First-principles data

Within HSE06 hybrid DFT, a 2D sheet of TlIn₂I₃ (remark: doubtful: it includes the strain energy of another functional's geometry) is found to have a mixing energy relative to isostructural InI and TlI sheets of 0.738 meV atom⁻¹.